[r²SCAN+rVV10//rev-vdW-DF2] the reaction Ru(Me-amd)2(CO)* → Ru(Me-amd)2* + CO* on Ru(10-11), Me-amd: N,N'-dimethylacetamidinate (remark: this method puts whole depositions too far uphill): reaction energy relative to isolated adsorbed species, without coadsorbate interactions = -0.57 eV
[HSE06-D3(BJ)//r²SCAN+rVV10] clean (001) surface of silicon with 2×1 periodicity, reaction SiH2Cl2(g) → SiHCl2* + H* (dissociative adsorption) at neighbouring atoms of two dimers in one row (bare Si and bare Si), surface cell area 2.36 nm² (remark: not checked against measurements; the path was followed in a higher electronic state): E_rxn (product vs. separated reactants) = -2.33 eV
[RPBE//rev-vdW-DF2] ligand loss from Al(CH3CH(CH2)CH3)2F* to give Al(CH3CH(CH2)CH3)F* and CH3CH(CH2)CH3* on aluminum/nickel-terminated NiAl(110) (remark: this method puts whole depositions too far uphill): reaction energy relative to isolated adsorbed species, without coadsorbate interactions = 0.07 eV
[optB88-vdW//r²SCAN+rVV10] amorphous Si3N4 with 4.3 NH2 and 4.3 NH per 100 Å² of surface, reaction N-H* + HfCp(NMe2)3 → N-Hf(C5H5)(NMe2)2* + HNMe2 (HfCp(NMe2)3 = (cyclopentadienyl)tris(dimethylamido)hafnium) at a full inhibitor layer of hexafluoroacetylacetone (enol) (bound by Hhfac + NH2* → C5HO2F6* + NH3; 1.7 per nm²), 1.16 nm² surface unit cell (remark: not checked against measurements; a spectator ligand has slipped on or left its metal; its edge-sharing tetrahedra may be unusually reactive; one patch of a glass that a learned potential made; the slab has a lower form): ΔE, separated reactants → adsorbed products = 1.12 eV
[r²SCAN+rVV10//rev-vdW-DF2] elementary step CCHC* → CHC* + C* over Rh(111) in the presence of 13.9 preadsorbed O* per nm², 1.01 nm² surface supercell (remark: not checked against measurements; the surface itself rearranges; the layer rearranges into a higher form than its reference, and a lower one may exist; an adsorbed state may be short-lived; an adsorbed atom has sunk below the surface; the slab's lower magnetic state isn't used): reaction energy relative to isolated adsorbed species, without coadsorbate interactions = -0.24 eV
[rev-vdW-DF2] reaction Mo((CH3)3CN)* → Mo(CH3C(CH2)(CH3)N)* + H* on Si-terminated hexagonal MoSi2(10-11) (remark: this method puts whole depositions too far uphill): reaction energy relative to isolated adsorbed species, without coadsorbate interactions = -0.02 eV
[r²SCAN+rVV10] organosilicate glass (SiCOH) with CH2 as a quarter of its bridges (modelled as Si32C16O48H32), reaction Si-C + HCl → Si-Cl + H-C of one molecule with one Si-C bond, at one 1.86 Å bond picked as typical, with the attacked Si bonded to 2 O and 2 C, and the leaving C to 2 H and 2 Si at angles of 107°, 110° and 115° to the bond (remark: this method missed its lab check on reaction energies; the glass is a bond-switching model): overall reaction energy from the free gas molecule and guest-free glass to the product (negative if downhill) = 0.27 eV
[rev-vdW-DF2] CH3C(CH)N* → CH3CCH* + N* on the Si-terminated Mo3Si(110) surface (remark: not checked against measurements): reaction energy relative to isolated adsorbed species, without coadsorbate interactions = 0.80 eV
[rev-vdW-DF2] decomposition of SiCl2F2* into SiClF2* and Cl* over Si/Ti-terminated TiSi2(131) in the C54 phase (lattice constants ordered a < b < c) (remark: not checked against measurements): reaction energy relative to isolated adsorbed species, without coadsorbate interactions = -2.28 eV
[HSE06-D3(BJ)//r²SCAN+rVV10] amorphous SiO2 surface with an OH density of 4.1 nm⁻², reaction O-H* + Mo(NMe2)4 → O-Mo(NMe2)3* + HNMe2 (Mo(NMe2)4 = tetrakis(dimethylamido)molybdenum) at a full inhibitor layer of acetic acid (bound by AcOH + OH* → C2H3O2* + H2O; 3.4 per nm²), less one molecule per cell,, 1.45 nm² surface unit cell (remark: not checked against measurements; one patch of a glass that a learned potential made; the slab has a lower form): ΔE, separated reactants → adsorbed products = -1.01 eV, overall energy change of reaction from isolated reactants to isolated products = -0.37 eV
[RPBE//rev-vdW-DF2] SiHI2(ads) → SiI2(ads) + H(ads) on Si-terminated tetragonal WSi2(112) (remark: not checked against measurements; a pose with a barely broken bond is lower): reaction energy relative to isolated adsorbed species, without coadsorbate interactions = -0.28 eV
[r²SCAN+rVV10] amorphous Ta2O5 surface with an OH density of 4.7 nm⁻², reaction O-H* + HfCpCl3 → O-HfCl3* + CpH (HfCpCl3 = trichloro(cyclopentadienyl)hafnium), 1.27 nm² surface unit cell (remark: not checked against measurements; one patch of a glass that a learned potential made; other bonds change too; the slab has a lower form): ΔE, separated reactants → adsorbed products = -1.19 eV, overall energy change of reaction from isolated reactants to isolated products = -0.63 eV, energy of desorption of the volatile product = 0.56 eV